* Ba3MgO (space group Pm-3m, cubic): SevenNet-0 (machine-learned potential) atomic volume 36 A^3/atom
* Nb2CN (space group P3m1, trigonal), neutral point defect H(i), 32-atom supercell, elemental reference states: mBEEF (remark: doubtful: it includes the strain energy of another functional's geometry) E_form 1.5 eV
* (100) BaAuGe2 surface (space group Cmcm, orthorhombic), 11.8 Å slab: TM theoretical E_gap 0.0 eV
* NaAg2AsO4 (space group I-42m, tetragonal): MACE-MPA-0 (machine-learned potential) arithmetic mean of the Voigt and Reuss shear moduli 12.12 GPa, Hill-averaged Young's modulus 33.93 GPa, elastic stiffness c11 68.41 GPa, elastic stiffness c12 43.48 GPa, elastic stiffness c13 52.08 GPa, elastic stiffness c33 84.89 GPa